Simulation summary

1. adsorbate-free β-Si3N4(0001), surface N atom (bonded to 2 Si, and to Al of the adsorbate; 0.4 Å below the adsorbate-free surface's top heavy atom; one of 3 alike) beside reacted AlMe3 (split into Al (on N) and 3 × CH3 (on Si)), coverage 0.67 × 10¹⁴ cm⁻²: r2SCAN+rVV10 (remark: the surface is metastable, as it has a lower form; other products may be lower) d_min(N–Si) 1.73 Å, longest N–Si bond length 1.74 Å, N–Al bond length to the adsorbate 1.87 Å